First-principles data

At the DFT-PBEsol level, a (110)-oriented tetragonal LaVO4 surface in I4_1/amd (film thickness 5.3 Å) shows a calculated min. direct gap of 3.335 eV.

At the DFT-PBE level, a (110)-oriented RbKCl2 surface in P4/mmm (film thickness 13.1 Å) shows a calculated min. direct gap of 4.752 eV.

According to HSE06@PBE, a (111)-oriented antifluorite Li2O surface (film thickness 10.6 Å) has a calculated min. direct gap of 4.323 eV.

Experimentally, bulk Ga2O3 (β, C2/m) has a smallest direct gap of 4.9 eV (ARPES). At the DFT-PBE level, a (100)-oriented monoclinic Ga2O3 surface (film thickness 12.1 Å) shows a calculated min. direct gap of 2.055 eV.